DFT results

Formula, Symmetry, System, Method, Remark, Result
alpha-quartz silica, -, "H_i-Sn_Si complex, charge -1, atom: Sn with 3 O at 2.04 to 2.08 Å, part of the defect", r2SCAN ΔSCF, "such values missed their lab check, which had only other elements", core-level Sn 3d binding-energy shift (relative to Sn on Si's site at charge 0) -2.99 eV; initial-state part of the Sn 3d shift (relative to Sn on Si's site at charge 0) -2.73 eV; final-state (screening) part of the Sn 3d shift (relative to Sn on Si's site at charge 0) -0.26 eV
zinc-blende SiGe, F-43m, "Sn on Ge's site next to interstitial H, an ordered alloy, charge -1, atom: Sn with 4 Si at 2.56 to 2.72 Å, part of the defect", r2SCAN ΔSCF, "such values missed their lab check, which had only other elements; the reference defect: metastable, as the same atoms form a lower defect; one k-point can split like atoms by about 0.3 eV", core-level Sn 3d binding-energy shift (relative to Sn on Ge's site at charge 0) -0.71 eV; initial-state part of the Sn 3d shift (relative to Sn on Ge's site at charge 0) -0.63 eV; final-state (screening) part of the Sn 3d shift (relative to Sn on Ge's site at charge 0) -0.08 eV
rutile SnO2, P42/mnm, "vacancy of O next to a vacancy of Sn, charge -2, atom: Sn with 5 O at 1.93 to 2.10 Å, 2.3 Å from the defect", PBEsol ΔSCF on r2SCAN geometries, "such values missed their lab check, which had only other elements", core-level Sn 3d binding-energy shift (relative to the perfect crystal) -0.41 eV
germanium, -, "Sn_Ge-N_Ge complex, at the measured lattice, charge -1, atom: Sn with 1 N at 2.14 Å and 3 Ge at 2.66 Å, part of the defect", r2SCAN ΔSCF, "such values missed their lab check, which had only other elements; one k-point can split like atoms by about 0.3 eV", core-level Sn 3d binding-energy shift (relative to Sn on Ge's site at charge 0) 0.13 eV; initial-state part of the Sn 3d shift (relative to Sn on Ge's site at charge 0) 0.09 eV; final-state (screening) part of the Sn 3d shift (relative to Sn on Ge's site at charge 0) 0.04 eV
amorphous SiO2 on rutile SnO2(101), -, Sn atom (bonded to 6 O at 1.98 to 2.12 Å; 1.3 Å into the rutile SnO2 from the interface) in a stack, r2SCAN ΔSCF on HSE06 geometries, atoms' shifts narrowly missed their lab check; one small model of the interface, core-level Sn 3d binding-energy shift (relative to the mean line inside the rutile SnO2) 0.36 eV
IGZO, "P2/m, No. 10", "Sn_In-Al_Ga complex, Ga and Zn ordered in rows, charge +1, on the In site with 6 O at 2.17 to 2.23 Å, atom: Sn with 6 O at 2.08 to 2.14 Å, part of the defect", PBEsol ΔSCF on r2SCAN geometries, "such values missed their lab check, which had only other elements", core-level Sn 3d binding-energy shift (relative to Sn on Ga's site at charge +1) -0.29 eV
silicon, -, "Sn_Si-Se_Si complex, charge 0, atom: Sn with 3 Si at 2.52 Å and 1 Se at 2.70 Å, part of the defect", PBEsol ΔSCF on r2SCAN geometries, "such values missed their lab check, which had only other elements; one k-point can split like atoms by about 0.3 eV", core-level Sn 3d binding-energy shift (relative to Sn on Si's site at charge 0) 0.43 eV
zinc oxide, -, "Sn_Zn-Ga_Zn complex, charge +1, atom: Sn with 4 O at 2.12 to 2.47 Å, part of the defect", PBEsol ΔSCF on r2SCAN geometries, "such values missed their lab check, which had only other elements", core-level Sn 3d binding-energy shift (relative to Sn on Zn's site at charge +2) -1.64 eV